First-principles data

pyrochlore La2Hf2O7 (Fd-3m) | PW91 | atomic volume 14.5 Å³/atom
As$_2$Ga$_3$Sb (P3m1, no. 156) | RPBE | atomic volume 27.3 Å³/atom